Simulation summary

According to HISS, an N vacancy near the interface of SiO2 on Si3N4 (0.7 Å into the amorphous Si3N4 from interface 1) (remark: one site in one model; a metastable level in HSE06; the same calculation in HSE06 missed its lab check) has a transition level above valence band of amorphous Si3N4 (0/-1) of 3.38 eV.